Computed values

r2SCAN+rVV10 gives the band of the Si-O stretch of O bonded to Mo and Si (mixed with the Mo-O stretch of O bonded to Mo and Si; one mode per cell) at the reacting site after the step O-MoCl3(OH)* + H2O → O-MoCl2(OH)2* + HCl (earlier: MoCl5 binds at O-H and loses Cl as HCl, then H2O replaces the grafted group's Cl with OH, releasing HCl) on (101) surface of α-cristobalite SiO₂ with 4.9 Q³ silanols/nm² (1.6 nm² cell) (remark: not checked against measurements; the product may have lower forms) an infrared intensity per cell for polarization perpendicular to the surface of 410 km/mol.